DFT results

AgAlSe2 [P-4m2], neutral Ag-on-Se antisite, 32-atom cell, from the pure elements by r²SCAN+D3(BJ)-ATM -> defect formation energy 3.75 eV